First-principles data

Ag₂CaGe₂ in I4/mmm
functional: TASK
remark: not checked against measurements
AFS (sum of spin-up and spin-down): 19.3 Å⁻²
Fermi velocity averaged over the Fermi surface: 9.88 ×10⁵ m/s
N(EF): 0.252 states/(eV atom)

MnP-type NiSi in Pnma
functional: LAK
remark: not checked against measurements
AFS (sum of spin-up and spin-down): 24.2 Å⁻²
Fermi velocity averaged over the Fermi surface: 7.48 ×10⁵ m/s
N(EF): 0.249 states/(eV atom)